Computed values

Compound & Symmetry & System & Theory & Remark & Result \\
\hline
palladium solute at the Σ9 (114)[1$\bar{1}$0] coincidence-site-lattice symmetric tilt boundary in bcc molybdenum & - & 1 solute atom per 0.84 nm² & r2SCAN & this method missed its lab check & segregation energy from a substitutional site in bulk Mo (negative if bound) (most stable site) -1.10 eV \\
Si(110), with one H on each top Si atom, after adsorbing 4.8 HCl per nm² & - & removal of one surface atom as SiCl4(g), 1.25 nm² cell & rev-vdW-DF2//r2SCAN+rVV10 & not checked against measurements; a rebuilt layer, which a real surface needn't reach; an upper bound & removal energy (at the easiest site found, with any ligands taken from the surface) 2.12 eV \\
zinc-blende GaAs & F-43m & F on As's site, charge 0 & r2SCAN & such values missed their lab check; one k-point can split like atoms by about 0.3 eV & initial-state As 3d binding-energy shift from the perfect crystal (mean over 4 atoms 3.7 Å from the defect's centre) 0.04 eV; initial-state As 3d binding-energy shift from the perfect crystal (mean over 2 atoms 3.8 Å from the defect's centre) 0.03 eV; initial-state As 3d binding-energy shift from the perfect crystal (mean over 2 atoms 3.9 Å from the defect's centre) 0.14 eV; initial-state As 3d binding-energy shift from the perfect crystal (one atom 4.4 Å from the defect's centre) -0.11 eV \\
hydrogenated amorphous silicon carbonitride (SiCN:H) with 39% H (modelled as Si36N22C28H54) & - & reaction Si-N + H2S → Si-SH + H-N of one molecule with one Si-N bond, at one 1.75 Å bond picked as typical, with the attacked Si bonded to 1 N and 3 C, and the leaving N to 3 Si at angles of 119° and 143° to the bond & transition-state theory on r2SCAN+rVV10 & not checked against measurements; the glass is a bond-switching model; may be several orders of magnitude too high; no tunnelling or back reaction & log10 of the rate constant in s⁻¹ (once the molecule is beside the bond, 25 °C) -24.2; log10 of the rate per bond in s⁻¹ (in equilibrium with the gas at 1 bar, 25 °C) -29.1 \\
dissociative electron capture by gaseous NCl$_{3}$ to give NCl$_{2}$ + Cl⁻ & - & - & r2SCAN-D4//ωB97X-D3(BJ) & not checked against measurements & thermochemical threshold energy at 0 K -2.28 eV \\
[Co(C$_{2}$H$_{3}$O$_{3}$)(H$_{2}$O)$_{4}$]+ (solvent: water) & - & octahedral, quartet, ligand bound by 1 alcohol OH and 1 carboxyl O, protonated at coordinated alcohol O; ligand, in any protonation state: glycolate & ωB97M-V/SMD//B3LYP-D4 with 12 explicit outer waters & - & total intrinsic atomic orbital charge on the outer waters 0.35 e \\
amorphous indium gallium zinc oxide with an atomic ratio of In:Ga:Zn = 1:3:2 & - & Zn atom (bonded to 4 O; 2.55 Å from the defect) at interstitial H (charge +1; as a hydroxyl; nearest metals Zn at 2.2 Å, Zn at 2.4 Å, Ga at 2.4 Å, Zn at 2.5 Å and Zn at 2.5 Å) & HSE06 on r2SCAN geometries & such values missed their lab check; a learned potential made the glass & quadrupole coupling C_Q of ⁶⁷Zn 34.4 MHz \\
low-density amorphous InGaZnO$_{4}$ (4.75 g/cm³) & - & O atom (bonded to 1 In, 1 Ga and 2 Zn at 1.91 to 2.14 Å), pristine, quenched model 2 & LAK on r2SCAN geometries & such values missed their lab check; a learned potential made the glass; the sign means little, as η is near 1 & quadrupole coupling C_Q of ¹⁷O -1.30 MHz \\
isolated neutral Ta–Os atom pair & - & lowest state found, classical two-body scattering using the repulsive portion of V(R), COM collision energy & scalar-relativistic ωB97M-V & not checked against measurements & momentum-transfer cross section (at 100 eV) 4.97 Å²; momentum-transfer cross section (at 300 eV) 3.46 Å²; momentum-transfer cross section (at 1000 eV) 2.13 Å²; momentum-transfer cross section (at 3000 eV) 1.27 Å² \\
amorphous indium gallium zinc oxide with an atomic ratio of In:Ga:Zn = 1:1:4 & - & O atom (neighbours Ga at 1.86 Å (which has 4 O), Zn at 1.93 Å (4 O), In at 2.28 Å (5 O), In at 2.63 Å (4 O); 2.73 Å from the defect) at an O vacancy (charge 0; the missing O was bonded to 2 In and 2 Zn; nearest metals In at 1.8 Å, In at 2.2 Å, Zn at 2.4 Å, Zn at 3.0 Å and Zn at 3.4 Å), 1 eV broadening, energies calibrated against the measured ZnO peak & LAK with a full core hole on r2SCAN geometries & not checked against measurements; a learned potential made the glass; it may ionize in a larger cell & peak cross-section of the O K-edge absorption (1st of 2 peaks) 1.15 Mb; peak cross-section of the O K-edge absorption (2nd of 2 peaks) 0.37 Mb \\
rutile TiO2 with 1 Al for Ti and 1 Sb for Ti in 16 formula units & - & lowest arrangement found, stress-free, space group Fmm2, the ideal rutile cell's axes a ≤ b & r2SCAN+rVV10 & not checked against measurements; undoped rutile TiO2 comes out much too soft; includes local shifts around the defects & mean polar displacement of Ti along a 0.000 Å; mean polar displacement of Ti along b 0.000 Å; mean polar displacement of Ti along c 0.009 Å \\
HfSiO$_{4}$ & I4$_{1}$/amd, tetragonal & hafnium vacancy ($\mathrm{V_{Hf}}$), charge -3, spin 1/2, about Cs symmetry, nucleus: Si with 4 O at 1.58 to 1.66 Å, 3.24 Å from the atom with the most spin & HSE06 & this charge is never the stable one & net spin on the atom (in its Voronoi cell) -0.001 electrons \\
intermediate in the aqueous cleavage of the Ge-Ge bond of GeH2F-GeH3 (a cluster model of germanium) by F⁻ & - & 3 further explicit waters, etchant at 1 mol/L, direct path with no adduct; at this point: with the bond broken and a new group on the center & B3LYP-D4/C-PCM & - & Ge-Ge distance (bond to the leaving group) 4.660 Å; Ge-O distance (new bond) 2.143 Å; angle between the new bond and the bond to the leaving group 41 degrees \\
5-layer stack of GaS in AbbA BccB CaaC AbbA BccB stacking & - & stacking sequence read from the bottom up, capital letters denote anions & HSE06 on r2SCAN+rVV10 geometries & not checked against measurements & conduction band minimum relative to the vacuum above (at M) -3.745 eV; share of the conduction band minimum on layer 1 from the bottom 9 %; share of the conduction band minimum on layer 2 from the bottom 28 %; share of the conduction band minimum on layer 3 from the bottom 34 %; share of the conduction band minimum on layer 4 from the bottom 22 %; share of the conduction band minimum on layer 5 from the bottom 7 % \\
orthorhombic (Pca2_1) ZrO$_{2}$(001) ferroelectric capacitor with Nb(110) electrodes at zero bias & - & 8-cation-plane slab, niobium in the bcc structure strained in plane to fit the ferroelectric, abrupt interfaces, no domain walls, polarization taken relative to the cubic CaF2-type phase & RPBE on r2SCAN+rVV10 geometries & the same calculation in r2SCAN+rVV10 missed its lab check; includes any change in the interface's bonding & change in the electron barrier on polarization switching (pointing away from the electrode minus toward it) 0.25 eV \\
IrSi & Pnma, orthorhombic & 0.2 at.% Ir-rich & RPBE + dilute-defect thermodynamics & the same calculation in r2SCAN missed its lab check on diffusion in compounds; the perfect crystal would probably distort at 0 K; a lower path may exist; the crystal distorts easily, so it may depend on the cell; may not be converged with the cell's size & effective activation energy at 300 °C of diffusion by the Si interstitial, formation plus migration (along a) 4.89 eV \\
the gas-phase dissociative ionization e⁻ + W(NMe2) → W⁺ + NMe2 + 2 e⁻ & - & - & PBE0-D3(BJ)//ωB97X-D3(BJ) & not checked against measurements & thermochemical threshold energy at 0 K 10.95 eV \\
the reactant complex of the gas-phase reaction Hf(CH3O)3Cp + SiH(OSiH3)3 → Hf(Si(OSiH3)3)(CH3O)2Cp + CH3OH & - & singlet; second reactant: a molecular model of a hydride; surface modeled: silica & PBE0-D3(BJ)//ωB97X-D3(BJ) & not checked against measurements & enthalpy at 298 K relative to the separated reactants -48.2 kJ/mol \\
the aqueous oxidation of the Ge-H bond of GeH(GeH3)2-H (a cluster model of germanium) by HOCl & - & 3 further explicit waters, etchant at 1 mol/L, one-step oxidation & PBE0-D3(BJ)/SMD//B3LYP-D4 & this method missed its lab check; B3LYP-D4 and ωB97M-V disagree, so the saddle may be misplaced; ωB97M-V's barriers for Ge and SiGe are far above those from measured etch rates & Gibbs energy barrier at 25 °C (largest rise from the reactants or any minimum reached first) 93.3 kJ/mol; log10 of the Eyring rate per bond in s⁻¹ (25 °C, 1 mol/L of etchant) -3.6 \\
CsCl-type IrAl & - & - & RPBE & not checked against measurements & ballistic conductance per area (across the (001) plane) 0.343 ×10¹⁵ S/m²; ballistic conductance per area (across the (110) plane) 0.322 ×10¹⁵ S/m²; ballistic conductance per area (across the (111) plane) 0.325 ×10¹⁵ S/m²; ballistic conductance per area (mean over all planes) 0.328 ×10¹⁵ S/m² \\
model SiOCH: methylated a-SiO$_{2}$, 2.8 Si-CH$_{3}$ nm⁻², 1.4 OH nm⁻² & - & full inhibitor layer of acetylacetone (enol) (bound by Hacac + OH* → C5H7O2* + H2O), lateral cell area 1.45 nm², 0.7 molecules per square nanometre & r2SCAN+rVV10 & another form might fill its gaps; one patch of a glass that a learned potential made; the slab may have a lower form; this layer may not form & highest occupied level of the slab (relative to vacuum) -6.47 eV; lowest unoccupied level of the slab (relative to vacuum) -2.59 eV \\
amorphous indium gallium zinc oxide with an atomic ratio of In:Ga:Zn = 4:1:1 & - & O atom (bonded to 3 In and 1 Ga; 2.48 Å from the defect) at an O vacancy holding two H (charge +2; as one H on metal and a hydroxyl; the missing O was bonded to 4 In; nearest metals In at 2.1 Å, In at 2.2 Å, In at 2.3 Å, In at 2.7 Å and In at 3.6 Å) & r2SCAN & such values missed their lab check; a learned potential made the glass; includes a lasting rearrangement of the glass & quadrupole coupling C_Q of ¹⁷O -1.66 MHz; field-gradient asymmetry η 0.68 \\
bare Cu(111) & - & reaction Hf(NMe2)4 → Hf(NMe2)3* + NMe2* (Hf(NMe2)4 = tetrakis(dimethylamido)hafnium) at a full inhibitor layer of benzotriazole (bound by benzotriazole → C6H4N3* + ½ H2; 4.7 per nm²), less one molecule per cell,, 1.48 nm² cell & r2SCAN+rVV10 & not checked against measurements; from a constrained structure, not a true saddle; the inhibitors move aside, over an unknown barrier & transition-state energy (relative to the separated reactants) 2.27 eV; activation barrier (from the adsorbed state) 2.92 eV \\
the gas-phase dissociative electron attachment e⁻ + MeOCH2CH2OMe → CH3OCH2CH2OCH2 + H⁻ & - & parent molecule: 1,2-dimethoxyethane & CCSD(T)//ωB97X-D3(BJ) & not checked against measurements & thermochemical threshold energy at 0 K 3.38 eV \\
Co & Fm$\bar{3}$m, cubic & freestanding NW (wire axis ∥ [100], D = 0.48 nm), 6-atom repeat unit, axial transport at 300 K & r2SCAN on rescaled PBEsol geometries & not checked against measurements & ballistic conductance (Fermi level shifted by -0.2 eV) 3.02 G₀; ballistic conductance (Fermi level shifted by -0.1 eV) 3.20 G₀; ballistic conductance (Fermi level shifted by +0.1 eV) 3.55 G₀; ballistic conductance (Fermi level shifted by +0.2 eV) 3.59 G₀ \\
bare W(110) as against amorphous SiO$_{2}$ with 4.1 × 10¹⁴ OH/cm² & - & initial uptake of MoOCl4 after the inhibitor butanal (100 Pa; a full layer wherever it stays), precursor supplied at 10 Pa & transition-state theory on optB88-vdW//r2SCAN+rVV10 (no better than guessing on published processes) & r2SCAN+rVV10 missed its lab check on sticking probabilities; first steps on ideal surfaces, not a film's selectivity; one patch of a glass that a learned potential made; the limits are for a further step that takes 1 s or no time; the slab has a lower form; this approach missed its lab check on selectivity; uptake on W(110) is rough & lower limit of log10 of the uptake rate on W(110) over that on SiO2 (250 °C) -2.1; lower limit of log10 of the uptake rate on W(110) over that on SiO2 (400 °C) -4.7; lower limit of log10 of the uptake rate on W(110) over that on SiO2 (550 °C) -6.2; upper limit of log10 of the uptake rate on W(110) over that on SiO2 (250 °C) 1.1; upper limit of log10 of the uptake rate on W(110) over that on SiO2 (400 °C) 1.9; upper limit of log10 of the uptake rate on W(110) over that on SiO2 (550 °C) 2.3 \\
amorphous indium gallium zinc oxide with an atomic ratio of In:Ga:Zn = 4:2:3 & - & O atom (bonded to 1 In, 2 Ga and 1 Zn at 1.91 to 2.31 Å), pristine, quenched model 3 & r2SCAN with semicore states & such values missed their lab check; a learned potential made the glass; the sign means little, as η is near 1 & quadrupole coupling C_Q of ¹⁷O 2.12 MHz \\
vacuum-separated ZrO$_{2}$ (101) slab containing 16 cation planes and constructed from the non-centrosymmetric orthorhombic structure (space group Pca2_1) & - & polar axis along c, clean surfaces, labeled by the as-cut polarization & r2SCAN+rVV10 & not checked against measurements; the film left that phase as it relaxed, and what it became depends on the search & mean bond length in cation layer 1 (counted from the polarization's positive face) 2.081 Å; mean bond length in cation layer 2 (counted from the polarization's positive face) 2.105 Å; mean bond length in cation layer 3 (counted from the polarization's positive face) 2.144 Å; mean bond length in cation layer 4 (counted from the polarization's positive face) 2.140 Å; mean bond length in cation layer 5 (counted from the polarization's positive face) 2.154 Å; mean bond length in cation layer 6 (counted from the polarization's positive face) 2.150 Å \\
surface reaction Ti(CH$_{3}$)Br$_{3}$(a) → TiBr$_{3}$(a) + CH$_{3}$(a) over Al-terminated TiAl(110) (γ phase) & - & - & harmonic transition-state theory on RPBE//rev-vdW-DF2 & may include the slab's own magnetism & log10 of the backward rate constant in s⁻¹ (300 °C, per site at unit coverages) 7.5 \\
CH$_{2}$C(C)CHO adsorbed on the Ru(10$\bar{1}$5) surface & - & - & rev-vdW-DF2 & - & net Bader charge on the adsorbate -1.00 e; work function change on adsorption (one adsorbate per 1.35 nm²) 0.06 eV; highest harmonic wavenumber of the adsorbate 3065 cm-1 \\
reactant complex (RC) for the insertion reaction WCl$_{5}$ + SiH$_{2}$ → W(SiH$_{2}$Cl)Cl$_{4}$ in the gas phase & - & S = 1/2 & PBE0-D3(BJ)//ωB97X-D3(BJ) & not checked against measurements; strong spin-orbit coupling is left out & enthalpy at 298 K relative to the separated reactants -133.5 kJ/mol \\
gas-phase oxygen transfer Rh(acac)(CO) + N2O → RhO(acac)(CO) + N2 & - & acac: acetylacetonate & ωB97M-V//ωB97X-D3(BJ) & this method missed its lab check on activation energies; spin-contaminated & activation enthalpy at 298 K (from separated reactants, singlet path) 53.9 kJ/mol \\